{"formula": "the aqueous equilibrium [LaCl2(H2O)7]⁺ ⇌ [LaCl2(OH)(H2O)4] + 2 H2O + H⁺", "xc": "r2SCAN-D4/SMD//B3LYP-D4 with no outer waters and a literature proton hydration energy", "remark": "the same calculation in ωB97M-V/SMD missed its lab check; the method's mean absolute error on like measurements is 4.0 log units", "ionisation constant pKa at 25 °C": 13.0}
{"formula": "solution-phase equilibrium [Bi(C2H7O7P2)(H2O)7]²⁺ ⇌ [Bi(C2H6O7P2)(H2O)6]⁺ + H⁺ + H2O (solvent: water)", "case": "ligand, in any protonation state: 1-hydroxyethane-1,1-diphosphonate", "xc": "LC-ωPBE-D3(BJ)/SMD//B3LYP-D4 with no outer waters and a literature proton hydration energy", "remark": "the same calculation in ωB97M-V/SMD missed its lab check; the method's mean absolute error on like measurements is 4.1 log units", "ionisation constant pKa at 25 °C": -4.1}
{"formula": "conversion of aqueous [Ba(C2HO4)(H2O)7]⁺ and H2O into [Ba(C2O4)(H2O)8] and H⁺", "case": "ligand, in any protonation state: oxalate", "xc": "ωB97M-V/SMD//B3LYP-D4 with no outer waters and a literature proton hydration energy", "remark": "this method missed its lab check; the method's mean absolute error on like measurements is 4.1 log units", "ionisation constant pKa at 25 °C": 7.5, "standard reaction free energy ΔG° at 25 °C [kJ/mol]": 42.9}
{"formula": "solution-phase equilibrium [Pb(H3SiO4)(H2O)3]⁺ ⇄ [Pb(H3SiO4)(OH)(H2O)2] + H⁺ (solvent: water)", "case": "ligand, in any protonation state: silicate", "xc": "DLPNO-CCSD(T)/CBS//B3LYP-D4 plus ωB97M-V/SMD solvation with no outer waters and a literature proton hydration energy", "remark": "the same calculation in ωB97M-V/SMD missed its lab check; the method's mean absolute error on like measurements is 4.4 log units", "ionisation constant pKa at 25 °C": 7.5}
{"formula": "solution-phase equilibrium [Zr(C2O4)(H2O)6]²⁺ ⇌ [Zr(C2O4)(OH)(H2O)4]⁺ + H⁺ + H2O (solvent: water)", "case": "ligand, in any protonation state: oxalate", "xc": "LC-ωPBE-D3(BJ)/SMD//B3LYP-D4 with no outer waters and a literature proton hydration energy", "remark": "the same calculation in ωB97M-V/SMD missed its lab check; the method's mean absolute error on like measurements is 4.1 log units", "ionisation constant pKa at 25 °C": -4.1}
{"formula": "the aqueous equilibrium [Co(CH2N5)(H2O)5]²⁺ ⇌ [Co(CH2N5)(OH)(H2O)4]⁺ + H⁺", "case": "ligand, in any protonation state: 5-aminotetrazolate", "xc": "ωB97M-V/SMD//B3LYP-D4 with no outer waters and a literature proton hydration energy", "remark": "this method missed its lab check; the method's mean absolute error on like measurements is 4.1 log units; a ligand is largely a radical, so the oxidation state is only formal; a structure keeps a stray imaginary mode", "ionisation constant pKa at 25 °C": 6.6, "standard reaction free energy ΔG° at 25 °C [kJ/mol]": 37.7}
{"formula": "reaction [Ru(SO4)(H2O)5](aq) ⇌ [Ru(SO4)(OH)(H2O)4]⁻(aq) + H⁺(aq)", "case": "ligand, in any protonation state: sulfate", "xc": "r2SCAN-D4/SMD//B3LYP-D4 with no outer waters and a literature proton hydration energy", "remark": "the same calculation in ωB97M-V/SMD missed its lab check; the method's mean absolute error on like measurements is 4.0 log units; a structure keeps a stray imaginary mode", "ionisation constant pKa at 25 °C": 12.1}
{"formula": "acid ionization of [Cd(SO4)(H2O)5] to [Cd(SO4)(OH)(H2O)3]⁻ and H⁺ with loss of H2O in aqueous solution", "case": "ligand, in any protonation state: sulfate", "xc": "ωB97M-V/SMD//B3LYP-D4 with no outer waters and a literature proton hydration energy", "remark": "this method missed its lab check; the method's mean absolute error on like measurements is 4.1 log units", "ionisation constant pKa at 25 °C": 10.4, "standard reaction free energy ΔG° at 25 °C [kJ/mol]": 59.4}
{"formula": "solution-phase equilibrium [Y(C2H6O7P2)(H2O)6]⁺ ⇄ [Y(C2H5O7P2)(H2O)6] + H⁺ (solvent: water)", "case": "ligand, in any protonation state: 1-hydroxyethane-1,1-diphosphonate", "xc": "r2SCAN-D4/SMD//B3LYP-D4 with 12 explicit outer waters", "remark": "the same calculation in ωB97M-V/SMD missed its lab check; the method's mean absolute error on like measurements is 2.6 log units", "ionisation constant pKa at 25 °C": 3.2}
{"formula": "the aqueous equilibrium [Sn(C2H3O2)(OH)3(H2O)2] ⇌ [Sn(C2H3O2)(OH)4(H2O)]⁻ + H⁺", "case": "ligand, in any protonation state: acetate", "xc": "r2SCAN-D4/SMD//B3LYP-D4 with 12 explicit outer waters", "remark": "the same calculation in ωB97M-V/SMD missed its lab check; the method's mean absolute error on like measurements is 2.6 log units", "ionisation constant pKa at 25 °C": 3.4}
{"formula": "the aqueous equilibrium [Pt(C2H3O2)(H2O)3]⁺ ⇌ [Pt(C2H3O2)(OH)(H2O)2] + H⁺", "case": "ligand, in any protonation state: acetate", "xc": "ωB97M-V/SMD//B3LYP-D4 with 12 explicit outer waters plus a DLPNO-CCSD(T) correction found without them", "remark": "the same calculation in ωB97M-V/SMD missed its lab check; the method's mean absolute error on like measurements is 1.9 log units", "ionisation constant pKa at 25 °C": 1.3}
{"formula": "reaction [WO(C6H4O2)(C6H5O2)(OH)](aq) ⇌ [WO(C6H4O2)2(OH)]⁻(aq) + H⁺(aq)", "case": "ligand, in any protonation state: catecholate", "xc": "PBE0-D3(BJ)/SMD//B3LYP-D4 with no outer waters and a literature proton hydration energy", "remark": "the same calculation in ωB97M-V/SMD missed its lab check; the method's mean absolute error on like measurements is 4.1 log units", "ionisation constant pKa at 25 °C": 0.1}
{"formula": "reaction [Pt(C3H2O4)(H2O)2](aq) ⇌ [Pt(C3H2O4)(OH)(H2O)]⁻(aq) + H⁺(aq)", "case": "ligand, in any protonation state: malonate", "xc": "ωB97M-V/SMD//B3LYP-D4 with 12 explicit outer waters", "remark": "this method missed its lab check; the method's mean absolute error on like measurements is 1.6 log units", "ionisation constant pKa at 25 °C": 6.8, "standard reaction free energy ΔG° at 25 °C [kJ/mol]": 38.6}
{"formula": "solution-phase equilibrium [Ru(C2H3O2)(H2O)5]⁺ ⇄ [Ru(C2H3O2)(OH)(H2O)4] + H⁺ (solvent: water)", "case": "ligand, in any protonation state: acetate", "xc": "DLPNO-CCSD(T)/CBS//B3LYP-D4 plus ωB97M-V/SMD solvation with no outer waters and a literature proton hydration energy", "remark": "the same calculation in ωB97M-V/SMD missed its lab check; the method's mean absolute error on like measurements is 4.4 log units", "ionisation constant pKa at 25 °C": 12.3}
{"formula": "the aqueous equilibrium [Pb(HSO4)(H2O)5]⁺ ⇌ [Pb(SO4)(H2O)3] + 2 H2O + H⁺", "case": "ligand, in any protonation state: sulfate", "xc": "r2SCAN-D4/SMD//B3LYP-D4 with no outer waters and a literature proton hydration energy", "remark": "the same calculation in ωB97M-V/SMD missed its lab check; the method's mean absolute error on like measurements is 4.0 log units", "ionisation constant pKa at 25 °C": -3.3}
{"formula": "loss of H⁺ from [VO(NH3)(H2O)4]²⁺ to form [VO(NH3)(OH)(H2O)3]⁺ in aqueous solution", "xc": "LC-ωPBE-D3(BJ)/SMD//B3LYP-D4 with no outer waters and a literature proton hydration energy", "remark": "the same calculation in ωB97M-V/SMD missed its lab check; the method's mean absolute error on like measurements is 4.1 log units", "ionisation constant pKa at 25 °C": 2.0}